First-principles data

Task: estimate the rev-vdW-DF2 result for the reaction NiCl2* → NiCl* + Cl* on Ni/Si-terminated NiSi(111) precovered with 3.5 N(CH3)2 per nm² (1.16 nm² cell) (remark: the layer rearranges into a higher form than its reference, and a lower one may exist).
Answer: stretched Ni-Cl bond length in the TS geometry (bond breaking) 3.02 Å, magnitude of the imaginary vibrational wavenumber at the saddle point, slab kept rigid 62 cm-1, net charge on the adsorbate at the saddle point (Bader partitioning) -1.27 e and ZPE(TS) − ZPE(reactant state) -0.01 eV